crystal & space group & case & theory & remark & result \\
\hline
Al4N3As & #25 & with the lattice vectors of Ga4N3As & rMS-RPBEl & - & density of electronic states g(E) within roughly 0.2 eV on either side of the Fermi level 0.095 states/eV per atom \\
PdNiCuSi & I-4m2 & on the lattice of PdNiCuGa & HSE12 & - & density of electronic states g(E) within roughly 0.2 eV on either side of the Fermi level 0.277 states/eV per atom; spin polarization ratio near the Fermi energy -8.36 %; maximum local spin moment 0.899 μB \\
InAuPd & #74 & with the lattice vectors of NiAuIn & BLYP & - & density of electronic states g(E) within roughly 0.2 eV on either side of the Fermi level 0.264 states/eV per atom \\
LaNiZn4 & P-6m2 & - & r²SCAN & - & density of electronic states g(E) within roughly 0.2 eV on either side of the Fermi level 0.569 states/eV per atom; direction-averaged Drude plasma frequency 4.566 eV; ab-plane unscreened plasma frequency 4.272 eV; unscreened plasma frequency along c 5.105 eV; (ρλ)_avg over directions 12.70 10⁻¹⁶ Ω m²; basal-plane resistivity scaling figure of merit (ρ0λ) 13.97 10⁻¹⁶ Ω m² \\
Ni5Pt & #187 & biaxial ε∥ = +0.75%, (0001) plane & MS-B86bl & doubtful: the cell isn't fully relaxed & density of electronic states g(E) within roughly 0.2 eV on either side of the Fermi level 1.079 states/eV per atom; spin polarization ratio near the Fermi energy -69.35 %; maximum local spin moment 0.916 μB; E(ε) − E(0) -12.31 meV/atom; average in-plane stress (σxx + σyy)/2 (tensile > 0) 1.397 GPa \\
Cd4Sr & #139 & with the lattice vectors of SrIn4 & r²SCAN+rVV10 & - & density of electronic states g(E) within roughly 0.2 eV on either side of the Fermi level 0.560 states/eV per atom \\
Ag8Pt & #139 & - & HSE06 & - & density of electronic states g(E) within roughly 0.2 eV on either side of the Fermi level 0.219 states/eV per atom \\
Ni3In & P63/mmc & - & rev-vdW-DF2 & - & density of electronic states g(E) within roughly 0.2 eV on either side of the Fermi level 1.115 states/eV per atom; spin polarization ratio near the Fermi energy -40.21 %; maximum local spin moment 0.182 μB \\
L21 GaNi2Ti & - & - & r²SCAN & - & density of electronic states g(E) within roughly 0.2 eV on either side of the Fermi level 0.783 states/eV per atom; mean Fermi speed 3.068 10⁵ m/s \\
Ti3MoIr2 & Cmmm & - & r²SCAN+SOC & - & density of electronic states g(E) within roughly 0.2 eV on either side of the Fermi level 0.374 states/eV per atom \\
Sn2Si & #164 & - & r²SCAN & - & density of electronic states g(E) within roughly 0.2 eV on either side of the Fermi level 0.120 states/eV per atom \\
VSeTe & C2/m & - & rev-vdW-DF2 & - & density of electronic states g(E) within roughly 0.2 eV on either side of the Fermi level 0.676 states/eV per atom; spin polarization ratio near the Fermi energy -9.27 %; maximum local spin moment 0.797 μB \\
Na2IrNi & R3m & - & HSEsol & - & density of electronic states g(E) within roughly 0.2 eV on either side of the Fermi level 0.293 states/eV per atom; spin polarization ratio near the Fermi energy -48.79 %; maximum local spin moment 0.939 μB \\
MoCo2Nb2Ta & #65 & with the lattice vectors of TaNb2W2Mo & PBEsol+SOC & - & density of electronic states g(E) within roughly 0.2 eV on either side of the Fermi level 1.150 states/eV per atom; maximum local spin moment 1.313 μB; largest orbital moment magnitude on any atom 0.124 μB \\
PtIr2Ti3 & #123 & - & mBEEF & - & density of electronic states g(E) within roughly 0.2 eV on either side of the Fermi level 0.873 states/eV per atom \\
CaTiPt2Al & I-4m2 & - & LDA & - & density of electronic states g(E) within roughly 0.2 eV on either side of the Fermi level 0.900 states/eV per atom \\
ZrRhPdCu & Pmmm & - & r²SCAN+SOC & - & density of electronic states g(E) within roughly 0.2 eV on either side of the Fermi level 0.208 states/eV per atom; mean Fermi speed 3.977 10⁵ m/s \\
SnPd3 & #59 & - & r²SCAN & - & density of electronic states g(E) within roughly 0.2 eV on either side of the Fermi level 0.359 states/eV per atom \\
PbNb2C & #194 & - & LDA & - & density of electronic states g(E) within roughly 0.2 eV on either side of the Fermi level 0.456 states/eV per atom \\
Ni2PdCo & #160 & biaxial ε∥ = -1.2%, (0001) plane & LDA & - & density of electronic states g(E) within roughly 0.2 eV on either side of the Fermi level 1.328 states/eV per atom; mean Fermi speed 2.706 10⁵ m/s; spin polarization ratio near the Fermi energy -70.72 %; maximum local spin moment 1.714 μB \\
AlInBaGe2 & #156 & - & r²SCAN-L & - & density of electronic states g(E) within roughly 0.2 eV on either side of the Fermi level 0.090 states/eV per atom \\
Ti3Se & #167 & - & WC & - & density of electronic states g(E) within roughly 0.2 eV on either side of the Fermi level 1.317 states/eV per atom \\
Rh3TiSc2 & #65 & - & r²SCAN & - & density of electronic states g(E) within roughly 0.2 eV on either side of the Fermi level 0.705 states/eV per atom \\
Au3PS4 & #215 & - & LDA+SOC & - & density of electronic states g(E) within roughly 0.2 eV on either side of the Fermi level 0.159 states/eV per atom \\